First-principles data

According to RPBE//rev-vdW-DF2, CCC(ads) on Mo(110) (remark: the same calculation in rev-vdW-DF2 missed its lab check) has a formation energy ΔEf with respect to gaseous CH₄ and H₂ of 4.17 eV.
According to r2SCAN+rVV10//rev-vdW-DF2, CH₃C(CH)O adsorbed on the Ni/Si-terminated NiSi(111) surface (remark: the same calculation in rev-vdW-DF2 missed its lab check) has a formation energy w.r.t. CH₄(g) + H₂O(g) + H₂(g) of 1.74 eV.
According to rev-vdW-DF2, CH₃C(CH)O(ads) on Ru(0001) (remark: this method missed its lab check) has a formation energy w.r.t. CH₄(g) + H₂O(g) + H₂(g) of 2.05 eV.
At the r2SCAN+rVV10//rev-vdW-DF2 level, Ta(HCl)(NH)Cl2 adsorbed on N-terminated ε-TaN(10-11) (remark: the same calculation in rev-vdW-DF2 missed its lab check; some starts fell apart, so it may be short-lived) shows a formation energy taking Ta(s), HCl(g), NH₃(g) and H₂(g) as the reference states of -6.40 eV.
According to r²SCAN, a Ga vacancy near the interface of Al2O3 on GaN(0001) (6.1 Å into the GaN from interface 1, the Ga face, (0001), of GaN against Al2O3, at a site bonded to 4 N, Fermi level at the VBM of GaN, against α-Ga) (remark: one site in one model; the defect moves or rebonds away from this site; not checked against measurements) has a ΔEf, charge state +4 of 7.57 eV, a ΔEf, charge state +3 of 7.11 eV and a ΔEf, charge state +2 of 7.48 eV.
At the RPBE//rev-vdW-DF2 level, CHCHCC adsorbed on Si-terminated PtSi(011) (axes b < a < c) (remark: the same calculation in rev-vdW-DF2 missed its lab check) shows a formation energy ΔEf with respect to gaseous CH₄ and H₂ of 6.53 eV.
At the r²SCAN level, absorbed moisture (a single H2O, molecular or as two -OH groups) in amorphous indium-gallium-zinc oxide with a metal atom ratio of 5:1:6 (at a site beside a void where it rests at charge 0 as a whole molecule, with O bonded to Zn at 2.05 Å, Zn at 2.29 Å, Fermi level at the conduction band minimum, against water vapour) (remark: a learned potential made the glass; not checked against measurements, and a related check on crystals missed; without dispersion; one site in one model) shows a ΔEf (charge 0) of -1.38 eV.
According to optB88-vdW//rev-vdW-DF2, SiH₂N(CH₃)₂ adsorbed on Si-terminated t-MoSi₂(112) (remark: the same calculation in rev-vdW-DF2 missed its lab check) has a ΔEf [CH₄(g)/NH₃(g)/SiH₄(g)/H₂(g) reference] of -0.09 eV.
According to optB88-vdW//rev-vdW-DF2, SiN(CH₃)₂ adsorbate on Ni-terminated δ-Ni₂Si(100) (lattice axes b < a < c) (remark: the same calculation in rev-vdW-DF2 missed its lab check) has a ΔEf [CH₄(g)/NH₃(g)/SiH₄(g)/H₂(g) reference] of 0.28 eV.
According to optB88-vdW//rev-vdW-DF2, the cyclic adsorbate cyclo[CCCH₂CH₂CH(O)CH] on a W(110) slab (remark: the same calculation in rev-vdW-DF2 missed its lab check) has a formation energy w.r.t. H₂O(g) + CH₄(g) + H₂(g) of 3.41 eV.
According to r2SCAN+rVV10//rev-vdW-DF2, CN adsorbed on Al-terminated γ-TiAl(110) (remark: the same calculation in rev-vdW-DF2 missed its lab check; the slab's lower magnetic state isn't used) has a formation energy w.r.t. CH₄(g) + NH₃(g) + H₂(g) of 1.69 eV.
According to RPBE//rev-vdW-DF2, the cyclic adsorbate cyclo[C(CF₃)CHC(CF₃)OSiO] on a Rh(211) slab (remark: the same calculation in rev-vdW-DF2 missed its lab check) has a formation energy, gas references HF, CH₄, H₂O, SiH₄ and H₂ of 8.81 eV.